* ordered In0.5Ga0.5AlO3 (Cm, no. 8): WC hole mass (harmonic mean over directions) 1.001 m_e